formula	symmetry	functional	result
Au₂AgTe₄	I4₁/a	r2SCAN+rVV10	density of states at the Fermi level 0.41 per eV per atom
Ca6BiO8	Fm-3m	r2SCAN	saturation magnetic polarisation J_s 0.020 T; spin polarization at E_F 32 %
C₂H₇Cl₂MnNO₂	C2/c	r2SCAN+U+rVV10	unsigned quadrupole coupling constant (QCC) of Mn 31.7 MHz; highest-frequency Mn NQR line 8.60 MHz
ScPO₄	P6₃mc	r2SCAN	formation enthalpy -3.01 eV/atom
AlZnRh₄Fe₂	P4/mmm	r2SCAN	distance between the nearest iron and rhodium atoms 2.57 Å; distance between the nearest rhodium and aluminum atoms 2.57 Å; distance between the nearest rhodium and zinc atoms 2.59 Å
AuY₂B₂	Cmmm	r2SCAN	real dielectric function ε_1(633 nm) -3.6; absorptive part ε_2 of the complex permittivity for 633 nm light 7.0
Au2InGeTe4	I-4	r2SCAN+rVV10	plasma frequency 2.07 eV; root-mean-square Fermi velocity 3.48 ×10⁵ m/s; ρ_0 × λ 42.0 ×10⁻¹⁶ Ω m²; lowest Drude plasma frequency 1.44 eV; maximum Drude plasma frequency 2.33 eV; product of resistivity and electron mean free path along the most favourable axis 33.5 ×10⁻¹⁶ Ω m²
Rh₂ScSi	Cmcm	r2SCAN	Im ε_inter at ħω = 3 eV 14; Im ε_inter at ħω = 5 eV 12
Sr2CaSbN	P4/mmm	r2SCAN+rVV10	distance between the nearest calcium and nitrogen atoms 2.43 Å; distance between the nearest strontium and nitrogen atoms 2.58 Å; distance between the nearest strontium and antimony atoms 3.55 Å
Ga₂Fe₆C	P4/mmm	r2SCAN	iron 3d density of states at the Fermi energy per eV per iron atom 0.63; gallium 4s density of states at the Fermi energy per eV per gallium atom 0.044; gallium 4p density of states at the Fermi energy per eV per gallium atom 0.12; carbon 2p density of states at the Fermi energy per eV per carbon atom 0.070
FrAgMgS2	Cmme	r2SCAN+rVV10	silver 4d occupation number per atom 9.8; VBM-referenced center of mass of the occupied Ag 4d partial DOS -3.44 eV; sulfur 3p occupation number per atom 5.3; VBM-referenced center of mass of the occupied S 3p partial DOS -1.94 eV
PbTiO3	P21/m	r2SCAN+rVV10	lead 6s occupation number per atom 1.7; VBM-referenced center of mass of the occupied Pb 6s partial DOS -5.63 eV; lead 6p occupation number per atom 1.0; VBM-referenced center of mass of the occupied Pb 6p partial DOS -3.08 eV; titanium 3d occupation number per atom 2.0; VBM-referenced center of mass of the occupied Ti 3d partial DOS -3.20 eV
AlZn₂PdY₄	R3̄m	r2SCAN	elastic constant C11 122 GPa; elastic constant C12 52.9 GPa; elastic constant C13 40.2 GPa; elastic constant C33 138 GPa; elastic constant C44 35.5 GPa; elastic constant C14 -10.7 GPa
ULi₅O₆	C2/m	HSE06	calculated energy band gap 0.00 eV
Cs3MgF5	I4/mcm	r2SCAN	distance between the nearest magnesium and fluorine atoms 1.86 Å; distance between the nearest cesium and fluorine atoms 2.93 Å
GaNb₃Si	Cmmm	r2SCAN	average Nb Bader charge 0.71 e; average Ga Bader charge -0.94 e; average Si Bader charge -1.20 e
Pt₂CoCs₂Se₄	Fmmm	r2SCAN+rVV10	b-axis hole effective mass 6.3 m_e; m_h* (∥ a) 12 m_e
C₁₁H₁₆O₃	C222₁	r2SCAN+rVV10	formation enthalpy -0.32 eV/atom
Ga₂Ru₃Pa	P3̄m1	r2SCAN	real dielectric function ε_1(633 nm) 11; absorptive part ε_2 of the complex permittivity for 633 nm light 22
CuThSb	P6̄m2	r2SCAN	V/N 23.4 Å³ per atom
BiGeTe₃	P2₁/m	r2SCAN+rVV10	resistivity–mean free path product along the worst axis 158 ×10⁻¹⁶ Ω m²
FeCl₂F₂	Cmmm	r2SCAN+U+rVV10	⟨V_Bader⟩(Fe) 7.8 Å^3; ⟨V_Bader⟩(Cl) 27.4 Å^3; ⟨V_Bader⟩(F) 14.0 Å^3
half-Heusler RhMnSb	-	r2SCAN	bare Drude plasma energy 5.50 eV; first (lowest) plasmon energy 15.30 eV; solar absorptance α_s (opaque) 47 %; VLT (10 nm film) 37 %; mean imaginary part of the interband dielectric function from 800 to 2500 nm 11
In₄CuMg	I4/mcm	r2SCAN	colour parameter L* 93; redness (a*) 0.00; b* 0.00; C* (CIELAB color) 0.00
Ca6Mg5Ag	Cmmm	r2SCAN	⟨V_Bader⟩(Ca) 17.8 Å^3; ⟨V_Bader⟩(Mg) 42.0 Å^3; ⟨V_Bader⟩(Ag) 44.9 Å^3
PuB₄	P4/mbm	r2SCAN	absolute local spin moment on Pu including SOC 4.25 Bohr magnetons
Eu2Os2Si2B	C2/m	r2SCAN	⟨V_Bader⟩(Eu) 18.9 Å^3; ⟨V_Bader⟩(Os) 23.7 Å^3; ⟨V_Bader⟩(Si) 17.4 Å^3; ⟨V_Bader⟩(B) 11.3 Å^3
NiSb₂F₈·6H₂O	P2₁/c	r2SCAN+U+rVV10	calculated minimum vertical gap between the valence and conduction bands 5.23 eV; bandgap calculated with spin–orbit coupling (SOC) 5.05 eV
IrNi₂Mn	I4̄m2	r2SCAN	volume dependence of the magnetic moment, ∂ln m/∂ln V 1.08; inverse volume compressibility 213 GPa
ZnNi₁₃Ge₈	P3₁21	r2SCAN	average Ni Bader charge -0.11 e; average Zn Bader charge 0.35 e; average Ge Bader charge 0.14 e
fluorite-type Ga₂Pt	Fm3̄m	r2SCAN	bare Drude plasma energy 8.47 eV; first (lowest) plasmon energy 14.85 eV; Q_LSP (−ε′/ε″) at 633 nm 2.6; solar absorptance α_s (opaque) 22 %; VLT (10 nm film) 50 %; mean imaginary part of the interband dielectric function from 800 to 2500 nm 21
AlSrSi₂	Pnma	r2SCAN	V/N 21.9 Å³ per atom